Calculated properties

When Na2USnS4 in P2/m is calculated with r2SCAN, the electron DOS effective mass is 6.2 m_e, the N_c at room temperature is 3.8e+20 per cm³, the energy distance to the next-lowest conduction band with the same spin orientation is 0.07 eV, the m_h is 2.3 m_e, the hole density-of-states effective mass is 5.6 m_e and the N_v at room temperature is 3.3e+20 per cm³.